Calculations on a surface O atom (bonded to 2 Si; level with the surface's top heavy atom; one of 4 alike) of α-cristobalite SiO2(101) with 4.9 Si-H per nm² with r²SCAN+rVV10 yield a minimum O–Si bond length of 1.61 Å and a d_max(O–Si) of 1.62 Å.